First-principles data

1. parallel-oriented MoS<sub>2</sub> bilayer during a lateral shift of its top layer from AbA BcB to AbA CaC stacking, site letters run upward through the stack, cations lowercase and anions uppercase: rev-vdW-DF2 (remark: not checked against measurements; sensitive to the choice of valence shells) interlayer binding energy E<sub>b</sub> 22.48 meV/Å², sliding energy barrier 16.21 meV per unit cell, sliding energy barrier per unit area 1.870 meV/Å², maximum interlayer shear stress 518 MPa
2. gaseous Al(iPr)Cl, name: chloro(isopropyl)aluminium: B2GP-PLYP-D3(BJ)//ωB97X-D3(BJ) (remark: not checked against measurements) vertical IP 7.46 eV, vertical electron affinity EA_v 1.10 eV, adiabatic EA 1.49 eV, VDE of the anion 1.79 eV
3. amorphous In-Ga oxide (In:Ga = 3:1), O atom (of a hydroxyl; neighbours In at 2.13 Å (which has 6 O), Ga at 2.20 Å (5 O), In at 2.25 Å (5 O); H at 0.972 Å; 0.97 Å from the defect) at interstitial H (charge +1; as a hydroxyl; nearest metals In at 2.8 Å, Ga at 2.9 Å, In at 2.9 Å, In at 3.1 Å and In at 3.1 Å): r2SCAN with a full core hole (remark: such values missed their lab check; a learned potential made the glass; includes a lasting rearrangement of the glass) oxygen K-edge absorption threshold shift ΔE relative to the same atom in the absence of the defect 2.13 eV, shift in the center of gravity of the O K-edge absorption relative to the same atom without the defect 0.88 eV
4. the gas-phase reaction Fe(Me-amd)2 → Fe(Me-amd) + Me-amd, Me-amd: N,N'-dimethylacetamidinato: r2SCAN-D4//PBE0-D3(BJ) (remark: not checked against measurements; a ground state's spin is unsure) ΔH<sub>diss</sub>(298 K) of the bond 378.2 kJ mol⁻¹